According to r2SCAN+rVV10, the thallium (0001)–molybdenum mononitride (10−10) (δ-MoN structure) interface has an interfacial work of separation of 1.11 J/m², a work of adhesion (capped at twice the metal surface energy) of 0.94 J/m², a contact angle of 0 degrees and an equilibrium interface separation deq of 2.33 Å.